Relaxed structures from a DFT study of Si2Cl6 adsorbed on GaN(0001), with OH on three in four of the top Ga atoms and H2O on the rest

They can include metastable forms and reference structures, such as a clean host or a free molecule. Learned potentials proposed many of the starting structures, and made any amorphous part.

A slab (Cl6Ga48H24N48O12Si2), relaxed in r2SCAN+rVV10 with the first 57 atoms held:
140
Lattice="11.0056 0 0 -5.5028 9.5311 0 0 0 33" pbc="T T F"
H 1.828 0.011 5
H -0.904 1.588 5.001
H 1.827 3.166 5.001
H 7.331 3.188 5
H 4.599 4.765 5.001
H 7.33 6.343 5
H 1.828 6.365 5.001
H -0.904 7.942 5.001
H 1.827 9.52 5.001
N 7.339 0.003 6.021
N 4.586 1.588 5.954
N 10.085 1.588 6.021
N 1.836 3.18 6.021
N 7.339 3.174 6.02
N -0.917 4.766 5.954
N 4.582 4.765 6.021
N -3.667 6.357 6.02
N 1.836 6.351 6.021
N -0.921 7.942 6.021
N 4.586 7.942 5.954
N -3.667 9.528 6.02
Ga 3.708 0.068 6.604
Ga 0.917 1.588 6.64
Ga 6.341 1.589 6.604
Ga 3.708 3.109 6.604
Ga -1.795 3.245 6.604
Ga 0.839 4.766 6.604
Ga 6.42 4.765 6.64
Ga -1.795 6.286 6.604
Ga 3.708 6.422 6.604
Ga 0.917 7.942 6.64
Ga 6.342 7.943 6.604
Ga 3.708 9.463 6.603
N 3.668 0 8.56
N 9.171 0 8.56
N 0.917 1.589 8.56
N 6.42 1.589 8.56
N -1.834 3.177 8.56
N 3.668 3.177 8.56
N 0.917 4.766 8.56
N 6.42 4.766 8.56
N -1.834 6.354 8.56
N 3.668 6.354 8.56
N -4.586 7.943 8.56
N 0.917 7.943 8.56
Ga 1.834 0 9.198
Ga 7.337 0 9.198
Ga -0.917 1.589 9.198
Ga 4.586 1.589 9.198
Ga 1.834 3.177 9.198
Ga 7.337 3.177 9.198
Ga -0.917 4.766 9.198
Ga 4.586 4.766 9.198
Ga -3.668 6.354 9.198
Ga 1.834 6.354 9.198
Ga -0.917 7.943 9.198
Ga 4.586 7.943 9.198
N 4.601 1.592 11.142
N 10.081 1.581 11.144
N 1.835 3.176 11.125
N 7.335 3.168 11.146
N -0.926 4.758 11.145
N 4.582 4.777 11.126
N -3.663 6.352 11.135
N 4.58 7.948 11.144
N -3.662 9.527 11.125
N 7.336 -0.001 11.164
N 1.823 6.367 11.15
N -0.905 7.941 11.15
Ga 3.677 0.008 11.775
Ga 0.918 1.584 11.75
Ga 6.424 1.586 11.833
Ga 3.677 3.183 11.767
Ga 9.166 3.168 11.805
Ga 0.911 4.761 11.765
Ga 6.413 4.762 11.769
Ga -1.828 6.354 11.792
Ga 3.665 6.359 11.789
Ga 6.416 7.941 11.763
Ga 0.918 7.955 11.833
Ga 3.666 9.527 11.826
N 3.674 0.012 13.706
N 0.937 1.579 13.67
N 3.674 3.191 13.69
N 0.907 4.746 13.704
N 6.403 4.774 13.683
N -1.827 6.348 13.748
N 3.65 6.364 13.729
N -4.582 7.945 13.702
N 6.423 1.586 13.807
N 9.164 3.152 13.762
N 0.916 7.957 13.816
N 3.674 9.521 13.789
Ga 1.838 0.002 14.275
Ga 1.851 3.17 14.274
Ga 1.829 6.329 14.318
Ga 7.329 6.349 14.285
Ga -0.88 1.575 14.38
Ga 4.567 1.607 14.388
Ga 7.316 3.211 14.397
Ga -0.929 4.737 14.374
Ga 4.577 4.77 14.383
Ga 4.596 7.923 14.404
Ga -0.938 7.959 14.397
Ga 7.356 0.015 14.486
O -0.293 1.574 16.11
O 7.245 3.74 16.147
O 4.241 1.944 16.16
O 1.858 2.923 16.171
O -0.657 4.915 16.186
O 4.473 4.97 16.175
O 1.602 5.966 16.169
O 7.192 6.259 16.199
O 4.903 7.735 16.206
O -1.294 8.304 16.168
O -3.502 9.371 16.185
O 7.485 0.088 16.317
H 0.714 5.443 16.324
H 1.048 2.325 16.354
H 2.734 2.468 16.396
H 7.154 5.242 16.384
H 6.317 6.676 16.424
H -2.606 8.843 16.384
H 4.688 4.149 16.635
H 4.426 6.968 16.569
H -4.283 9.054 16.674
H 4.655 1.365 16.814
H -0.943 1.633 16.838
H 7.621 3.175 16.849
H -1.024 4.247 16.776
H 1.616 6.648 16.889
H -0.791 7.886 16.886
Si 7.482 0.119 17.922
Cl 8.72 2.161 18.246
Cl 0.81 7.695 18.351
Cl 5.874 1.157 18.767
Cl -5.394 9.444 19.036
Cl 3.913 6.678 19.098
Si 3.697 8.715 19.265
Cl 3.114 9.135 21.173

A slab (Cl6Ga48H24N48O12Si2), relaxed in r2SCAN+rVV10 with the first 57 atoms held:
140
Lattice="11.0056 0 0 -5.5028 9.5311 0 0 0 33" pbc="T T F"
H 1.828 0.011 5
H -0.904 1.588 5.001
H 1.827 3.166 5.001
H 7.331 3.188 5
H 4.599 4.765 5.001
H 7.33 6.343 5
H 1.828 6.365 5.001
H -0.904 7.942 5.001
H 1.827 9.52 5.001
N 7.339 0.003 6.021
N 4.586 1.588 5.954
N 10.085 1.588 6.021
N 1.836 3.18 6.021
N 7.339 3.174 6.02
N -0.917 4.766 5.954
N 4.582 4.765 6.021
N -3.667 6.357 6.02
N 1.836 6.351 6.021
N -0.921 7.942 6.021
N 4.586 7.942 5.954
N -3.667 9.528 6.02
Ga 3.708 0.068 6.604
Ga 0.917 1.588 6.64
Ga 6.341 1.589 6.604
Ga 3.708 3.109 6.604
Ga -1.795 3.245 6.604
Ga 0.839 4.766 6.604
Ga 6.42 4.765 6.64
Ga -1.795 6.286 6.604
Ga 3.708 6.422 6.604
Ga 0.917 7.942 6.64
Ga 6.342 7.943 6.604
Ga 3.708 9.463 6.603
N 3.668 0 8.56
N 9.171 0 8.56
N 0.917 1.589 8.56
N 6.42 1.589 8.56
N -1.834 3.177 8.56
N 3.668 3.177 8.56
N 0.917 4.766 8.56
N 6.42 4.766 8.56
N -1.834 6.354 8.56
N 3.668 6.354 8.56
N -4.586 7.943 8.56
N 0.917 7.943 8.56
Ga 1.834 0 9.198
Ga 7.337 0 9.198
Ga -0.917 1.589 9.198
Ga 4.586 1.589 9.198
Ga 1.834 3.177 9.198
Ga 7.337 3.177 9.198
Ga -0.917 4.766 9.198
Ga 4.586 4.766 9.198
Ga -3.668 6.354 9.198
Ga 1.834 6.354 9.198
Ga -0.917 7.943 9.198
Ga 4.586 7.943 9.198
N -0.915 1.584 11.135
N 1.833 3.172 11.137
N 7.335 3.161 11.138
N -0.916 4.773 11.13
N 4.583 4.767 11.135
N 7.334 6.345 11.125
N 1.829 6.361 11.148
N 4.581 7.961 11.141
N -3.661 9.526 11.131
N 7.327 0.002 11.163
N 4.589 1.591 11.157
N -0.902 7.942 11.153
Ga 9.16 0.016 11.809
Ga 0.918 1.576 11.778
Ga 6.415 1.589 11.839
Ga -1.828 3.182 11.768
Ga 3.666 3.179 11.787
Ga 0.912 4.761 11.78
Ga 6.425 4.753 11.77
Ga -1.843 6.352 11.78
Ga 3.671 6.367 11.764
Ga -4.582 7.935 11.768
Ga 0.928 7.946 11.831
Ga -1.832 9.53 11.788
N 0.934 1.562 13.703
N -1.815 3.19 13.684
N 3.659 3.197 13.744
N 0.907 4.75 13.722
N 6.42 4.74 13.69
N -1.857 6.355 13.718
N 3.683 6.381 13.701
N 6.423 7.927 13.694
N -1.829 9.521 13.735
N 9.156 0.029 13.772
N 6.407 1.592 13.819
N 0.938 7.938 13.815
Ga 1.818 3.166 14.325
Ga 4.602 4.783 14.281
Ga -0.926 7.932 14.313
Ga 4.596 7.965 14.301
Ga -0.895 1.622 14.371
Ga 4.558 1.591 14.424
Ga 7.375 3.19 14.381
Ga -0.929 4.764 14.36
Ga 1.86 6.312 14.379
Ga 7.309 6.341 14.377
Ga -3.663 9.507 14.361
Ga 7.343 0.017 14.493
O 7.857 3.471 16.122
O 2.305 5.956 16.11
O 4.014 1.488 16.168
O -0.641 1.913 16.158
O 1.815 2.877 16.226
O 4.713 4.993 16.187
O -0.757 5.158 16.177
O 7.04 6.154 16.191
O -1.096 7.621 16.199
O 4.925 8.063 16.16
O -3.958 9.369 16.174
O 7.355 0.093 16.319
H 2.611 2.272 16.413
H 7.475 5.314 16.434
H 5.542 5.563 16.376
H -0.997 6.579 16.353
H 5.806 8.581 16.37
H 0.945 2.426 16.455
H 9.598 2.393 16.511
H 3.85 5.435 16.453
H -1.323 4.596 16.726
H 1.591 5.708 16.708
H -3.189 9.1 16.688
H 7.256 3.119 16.813
H 4.667 1.739 16.855
H -0.609 8.116 16.896
H 4.264 8.073 16.905
Si 7.371 0.15 17.925
Cl 6.136 2.192 18.189
Cl 3.025 7.803 18.4
Cl 0.142 8.757 18.751
Cl -1.771 3.282 19.058
Cl -0.106 0.515 19.17
Si 8.985 1.24 19.289
Cl 8.29 0.935 21.182

A slab (Cl6Ga48H24N48O12Si2), relaxed in r2SCAN+rVV10 with the first 57 atoms held:
140
Lattice="11.0056 0 0 -5.5028 9.5311 0 0 0 33" pbc="T T F"
H 1.828 0.011 5
H -0.904 1.588 5.001
H 1.827 3.166 5.001
H 7.331 3.188 5
H 4.599 4.765 5.001
H 7.33 6.343 5
H 1.828 6.365 5.001
H -0.904 7.942 5.001
H 1.827 9.52 5.001
N 7.339 0.003 6.021
N 4.586 1.588 5.954
N 10.085 1.588 6.021
N 1.836 3.18 6.021
N 7.339 3.174 6.02
N -0.917 4.766 5.954
N 4.582 4.765 6.021
N -3.667 6.357 6.02
N 1.836 6.351 6.021
N -0.921 7.942 6.021
N 4.586 7.942 5.954
N -3.667 9.528 6.02
Ga 3.708 0.068 6.604
Ga 0.917 1.588 6.64
Ga 6.341 1.589 6.604
Ga 3.708 3.109 6.604
Ga -1.795 3.245 6.604
Ga 0.839 4.766 6.604
Ga 6.42 4.765 6.64
Ga -1.795 6.286 6.604
Ga 3.708 6.422 6.604
Ga 0.917 7.942 6.64
Ga 6.342 7.943 6.604
Ga 3.708 9.463 6.603
N 3.668 0 8.56
N 9.171 0 8.56
N 0.917 1.589 8.56
N 6.42 1.589 8.56
N -1.834 3.177 8.56
N 3.668 3.177 8.56
N 0.917 4.766 8.56
N 6.42 4.766 8.56
N -1.834 6.354 8.56
N 3.668 6.354 8.56
N -4.586 7.943 8.56
N 0.917 7.943 8.56
Ga 1.834 0 9.198
Ga 7.337 0 9.198
Ga -0.917 1.589 9.198
Ga 4.586 1.589 9.198
Ga 1.834 3.177 9.198
Ga 7.337 3.177 9.198
Ga -0.917 4.766 9.198
Ga 4.586 4.766 9.198
Ga -3.668 6.354 9.198
Ga 1.834 6.354 9.198
Ga -0.917 7.943 9.198
Ga 4.586 7.943 9.198
N -0.913 1.603 11.134
N 1.835 3.172 11.142
N 7.337 3.163 11.144
N -0.918 4.775 11.143
N 4.586 4.77 11.14
N 7.339 6.341 11.134
N 1.829 6.356 11.141
N -0.913 7.942 11.145
N 4.586 7.955 11.135
N -3.667 9.526 11.131
N 1.825 9.527 11.15
N 4.59 1.591 11.154
Ga 9.168 0.021 11.773
Ga 0.918 1.576 11.78
Ga 6.42 1.582 11.824
Ga -1.831 3.191 11.795
Ga 3.67 3.179 11.781
Ga 0.912 4.764 11.786
Ga 6.427 4.753 11.781
Ga -1.837 6.359 11.806
Ga 3.665 6.369 11.764
Ga -4.579 7.932 11.768
Ga 0.914 7.938 11.816
Ga -1.835 9.528 11.79
N 9.18 0.04 13.707
N 0.93 1.567 13.713
N -1.83 3.203 13.733
N 3.668 3.2 13.745
N 6.418 4.734 13.712
N 0.92 4.754 13.732
N 3.677 6.388 13.708
N 6.425 7.92 13.701
N -1.843 9.53 13.724
N 6.415 1.569 13.798
N -1.852 6.362 13.751
N 0.918 7.921 13.768
Ga 1.824 3.164 14.303
Ga 4.596 4.791 14.282
Ga 4.599 7.981 14.267
Ga -0.901 1.622 14.368
Ga 4.561 1.582 14.383
Ga 7.354 3.166 14.4
Ga -0.916 4.782 14.406
Ga 1.849 6.335 14.385
Ga 7.317 6.338 14.382
Ga -0.933 7.95 14.403
Ga -3.668 9.508 14.375
Ga 1.859 9.504 14.406
O 4.226 1.687 16.194
O -0.631 1.799 16.176
O 1.89 2.867 16.224
O 7.597 3.312 16.222
O -0.683 5.097 16.199
O 4.579 5.056 16.199
O 2.187 6.079 16.181
O 6.962 6.209 16.196
O -0.991 8.183 16.223
O 4.669 8.222 16.19
O -3.955 9.369 16.196
O 2.261 9.359 16.199
H 2.728 2.316 16.403
H 3.696 5.509 16.411
H 5.382 5.635 16.398
H 3.843 8.74 16.427
H 5.525 8.732 16.392
H 1.067 2.366 16.471
H 7.37 5.379 16.499
H 4.301 0.805 16.591
H 9.558 2.088 16.605
H 1.431 5.633 16.594
H -0.939 7.309 16.64
H -3.3 8.77 16.585
H 6.883 2.902 16.726
H 1.575 8.895 16.696
H -1.213 4.517 16.755
Cl 6.194 1.026 18.908
Cl -2.471 6.815 18.973
Cl 0.847 6.859 19.105
Cl 2.877 1.006 19.223
Si 4.626 0.336 20.012
Si -0.861 7.514 20
Cl 4.814 1.023 21.916
Cl -0.929 6.814 21.908

A slab (Cl6Ga48H24N48O12Si2), relaxed in r2SCAN+rVV10 with the first 57 atoms held:
140
Lattice="11.0056 0 0 -5.5028 9.5311 0 0 0 33" pbc="T T F"
H 1.828 0.011 5
H -0.904 1.588 5.001
H 1.827 3.166 5.001
H 7.331 3.188 5
H 4.599 4.765 5.001
H 7.33 6.343 5
H 1.828 6.365 5.001
H -0.904 7.942 5.001
H 1.827 9.52 5.001
N 7.339 0.003 6.021
N 4.586 1.588 5.954
N 10.085 1.588 6.021
N 1.836 3.18 6.021
N 7.339 3.174 6.02
N -0.917 4.766 5.954
N 4.582 4.765 6.021
N -3.667 6.357 6.02
N 1.836 6.351 6.021
N -0.921 7.942 6.021
N 4.586 7.942 5.954
N -3.667 9.528 6.02
Ga 3.708 0.068 6.604
Ga 0.917 1.588 6.64
Ga 6.341 1.589 6.604
Ga 3.708 3.109 6.604
Ga -1.795 3.245 6.604
Ga 0.839 4.766 6.604
Ga 6.42 4.765 6.64
Ga -1.795 6.286 6.604
Ga 3.708 6.422 6.604
Ga 0.917 7.942 6.64
Ga 6.342 7.943 6.604
Ga 3.708 9.463 6.603
N 3.668 0 8.56
N 9.171 0 8.56
N 0.917 1.589 8.56
N 6.42 1.589 8.56
N -1.834 3.177 8.56
N 3.668 3.177 8.56
N 0.917 4.766 8.56
N 6.42 4.766 8.56
N -1.834 6.354 8.56
N 3.668 6.354 8.56
N -4.586 7.943 8.56
N 0.917 7.943 8.56
Ga 1.834 0 9.198
Ga 7.337 0 9.198
Ga -0.917 1.589 9.198
Ga 4.586 1.589 9.198
Ga 1.834 3.177 9.198
Ga 7.337 3.177 9.198
Ga -0.917 4.766 9.198
Ga 4.586 4.766 9.198
Ga -3.668 6.354 9.198
Ga 1.834 6.354 9.198
Ga -0.917 7.943 9.198
Ga 4.586 7.943 9.198
N 7.332 0.001 11.14
N -0.912 1.599 11.135
N 1.837 3.172 11.14
N -0.919 4.769 11.135
N 7.331 6.342 11.142
N 1.833 6.352 11.135
N -0.913 7.943 11.133
N 4.58 7.95 11.139
N -3.663 9.525 11.133
N 4.588 1.59 11.153
N 7.331 3.178 11.157
N 4.589 4.768 11.152
Ga 9.169 0.018 11.776
Ga 0.922 1.576 11.778
Ga 6.421 1.581 11.808
Ga -1.83 3.188 11.792
Ga 3.669 3.177 11.789
Ga 0.911 4.764 11.779
Ga 6.418 4.764 11.815
Ga -1.833 6.358 11.789
Ga 3.663 6.363 11.782
Ga 0.917 7.938 11.791
Ga 6.419 7.938 11.772
Ga -1.83 9.523 11.794
N 9.177 0.037 13.713
N 0.935 1.566 13.711
N -1.83 3.193 13.735
N 0.913 4.753 13.715
N -1.842 6.358 13.713
N 3.667 6.378 13.732
N 0.923 7.93 13.714
N 6.412 7.935 13.706
N -1.825 9.521 13.735
N 6.422 1.571 13.779
N 3.667 3.184 13.753
N 6.407 4.756 13.79
Ga 1.819 3.169 14.304
Ga 4.591 7.973 14.289
Ga -0.896 1.61 14.36
Ga 4.577 1.573 14.367
Ga 7.353 3.162 14.379
Ga -0.918 4.789 14.399
Ga 4.569 4.787 14.367
Ga -3.659 6.36 14.377
Ga 1.818 6.351 14.368
Ga -0.91 7.927 14.413
Ga -3.656 9.505 14.371
Ga 1.847 9.493 14.391
O -0.571 1.714 16.182
O 1.59 3.009 16.219
O 4.168 4.863 16.216
O -0.655 4.999 16.194
O 2.023 6.111 16.187
O -3.624 6.501 16.206
O -0.727 7.999 16.212
O 4.477 8.182 16.21
O -3.82 9.223 16.183
O 2.182 9.234 16.186
H 0.708 2.463 16.376
H 3.265 5.391 16.352
H -3.582 7.465 16.396
H 3.542 8.623 16.38
Cl 4.375 1.579 16.572
Cl 7.523 3.167 16.574
H 1.237 5.668 16.553
H -0.774 7.096 16.559
H 1.443 8.771 16.611
H 5.193 8.754 16.556
H 2.447 0.01 16.682
H 9.685 2.085 16.668
H 2.351 2.601 16.675
H -1.461 4.903 16.717
H 4.826 5.109 16.945
H 6.556 5.977 17.244
O 5.87 5.62 17.946
H 6.07 1.821 18.384
O 6.099 1.886 19.347
Si 6.338 5.235 19.45
Cl -2.612 5.188 19.512
Cl 3.421 3.342 19.561
Si 5.423 3.176 20.053
Cl 5.696 6.66 20.763
Cl 5.594 2.883 22.052

A slab (Cl6Ga48H24N48O12Si2), relaxed in r2SCAN+rVV10 with the first 57 atoms held:
140
Lattice="11.0056 0 0 -5.5028 9.5311 0 0 0 33" pbc="T T F"
H 1.828 0.011 5
H -0.904 1.588 5.001
H 1.827 3.166 5.001
H 7.331 3.188 5
H 4.599 4.765 5.001
H 7.33 6.343 5
H 1.828 6.365 5.001
H -0.904 7.942 5.001
H 1.827 9.52 5.001
N 7.339 0.003 6.021
N 4.586 1.588 5.954
N 10.085 1.588 6.021
N 1.836 3.18 6.021
N 7.339 3.174 6.02
N -0.917 4.766 5.954
N 4.582 4.765 6.021
N -3.667 6.357 6.02
N 1.836 6.351 6.021
N -0.921 7.942 6.021
N 4.586 7.942 5.954
N -3.667 9.528 6.02
Ga 3.708 0.068 6.604
Ga 0.917 1.588 6.64
Ga 6.341 1.589 6.604
Ga 3.708 3.109 6.604
Ga -1.795 3.245 6.604
Ga 0.839 4.766 6.604
Ga 6.42 4.765 6.64
Ga -1.795 6.286 6.604
Ga 3.708 6.422 6.604
Ga 0.917 7.942 6.64
Ga 6.342 7.943 6.604
Ga 3.708 9.463 6.603
N 3.668 0 8.56
N 9.171 0 8.56
N 0.917 1.589 8.56
N 6.42 1.589 8.56
N -1.834 3.177 8.56
N 3.668 3.177 8.56
N 0.917 4.766 8.56
N 6.42 4.766 8.56
N -1.834 6.354 8.56
N 3.668 6.354 8.56
N -4.586 7.943 8.56
N 0.917 7.943 8.56
Ga 1.834 0 9.198
Ga 7.337 0 9.198
Ga -0.917 1.589 9.198
Ga 4.586 1.589 9.198
Ga 1.834 3.177 9.198
Ga 7.337 3.177 9.198
Ga -0.917 4.766 9.198
Ga 4.586 4.766 9.198
Ga -3.668 6.354 9.198
Ga 1.834 6.354 9.198
Ga -0.917 7.943 9.198
Ga 4.586 7.943 9.198
N 1.832 0.003 11.132
N 4.588 1.59 11.143
N 1.837 3.168 11.14
N 7.341 3.168 11.143
N -0.916 4.769 11.147
N 4.587 4.773 11.136
N 7.34 6.346 11.127
N 1.831 6.355 11.141
N -0.913 7.941 11.143
N 4.583 7.959 11.138
N -0.919 1.602 11.152
N 1.829 9.516 11.152
Ga 9.167 0.015 11.789
Ga 0.916 1.583 11.792
Ga 6.421 1.579 11.792
Ga -1.835 3.195 11.816
Ga 3.675 3.181 11.776
Ga 0.921 4.76 11.786
Ga 6.427 4.76 11.775
Ga -1.838 6.356 11.8
Ga 3.667 6.37 11.77
Ga -4.579 7.935 11.764
Ga 0.909 7.927 11.823
Ga -1.836 9.528 11.782
N 3.658 0.003 13.711
N 0.917 1.581 13.742
N 6.418 1.56 13.742
N 3.687 3.196 13.732
N 0.942 4.744 13.72
N 6.426 4.748 13.699
N -1.848 6.356 13.735
N 3.686 6.39 13.71
N -4.577 7.928 13.686
N 9.168 0.03 13.753
N -1.842 3.211 13.781
N 0.906 7.905 13.783
Ga 4.579 1.574 14.347
Ga 1.85 3.17 14.325
Ga 4.608 4.792 14.29
Ga 4.613 7.967 14.294
Ga -0.916 1.625 14.385
Ga 7.316 3.165 14.387
Ga -0.884 4.802 14.414
Ga 1.859 6.321 14.411
Ga 7.334 6.342 14.377
Ga -0.95 7.941 14.417
Ga -3.666 9.509 14.36
Ga 1.824 9.507 14.381
O -0.458 5.2 16.136
O 4.389 1.714 16.187
O 2.161 2.906 16.22
O 7.165 3.121 16.217
O 4.665 5.02 16.193
O 2.297 6.037 16.167
O 6.918 6.312 16.162
O -1.276 8.236 16.194
O 4.885 8.174 16.193
O -3.893 9.35 16.193
H 5.832 8.644 16.342
H 3.051 2.374 16.357
H 3.793 5.479 16.432
H 5.497 5.581 16.385
H 6.332 2.739 16.534
H -3.155 8.804 16.523
H 4.452 0.833 16.595
Cl -0.786 1.848 16.585
H 1.526 5.688 16.641
H 4.18 8.678 16.636
Cl 1.854 9.319 16.583
H 1.425 2.429 16.651
H -0.898 7.532 16.736
H -1.116 4.94 16.802
H 7.56 5.91 16.772
H 7.869 3.937 17.194
O -2.614 4.62 17.775
H 8.255 0.896 18.408
Cl 5.689 2.458 19.318
O 8.373 1.048 19.357
Si -2.392 4.356 19.364
Cl -0.373 4.332 19.719
Si 7.635 2.34 19.994
Cl -3.196 5.922 20.398
Cl 7.666 2.118 22.009
